DFT results

[r2SCAN meta-GGA] ZrNb3Sn2C2 (P3m1, no. 156): interband ε2 (3 eV) = 16, interband ε2 (5 eV) = 13
[r2SCAN meta-GGA] Sc3O2S2 (C2/m, no. 12): formation energy = -2.93 eV per atom
[r²SCAN+rVV10] Ac2NI2Cl (Ibam, no. 72): mean electron effective mass = 0.50 electron masses
[r2SCAN meta-GGA] Ti4AuZnN2 (P-6m2, no. 187): interband ε2 (3 eV) = 14, interband ε2 (5 eV) = 9.0
[r2SCAN meta-GGA] PdAlCrO6 (P42nm, no. 102): mean Bader charge (Pd) = 1.61 e, mean Bader charge (Al) = 2.60 e, mean Bader charge (Cr) = 2.20 e, mean Bader charge (O) = -1.07 e
[r²SCAN + spin-orbit coupling] BaH2P2O6·2H2O (C2221, no. 20): valence spin splitting = 0.00 meV, conduction spin splitting = 0.00 meV
[HSE06 hybrid DFT] Ba2FeUO6 (Fm-3m, no. 225): theoretical band gap = 2.79 eV
[r²SCAN+rVV10] SrBi2As2 (R-3m, no. 166): volume = 30.1 Å³ per atom